Calculated properties

counterpoise-corrected MP2/CBS with CCSD(T) correction for pairs predicts that (HF)2(HCl)3 has a share of the interaction beyond pairs of 37.9 % and a hold on the loosest molecule of 30.9 kJ/mol.